First-principles data

PBEsol predicts that the (110) surface of VMn5Ga4 (P4/mmm, no. 123) (film thickness 4.0 Å) (remark: doubtful) has a γ_surf of 1.78 J m⁻².
TM gives the (001) surface of FePSe (P21/c, no. 14) (film thickness 10.6 Å) (remark: doubtful: it includes the strain energy of another functional's geometry) a γ_surf of 0.89 J m⁻².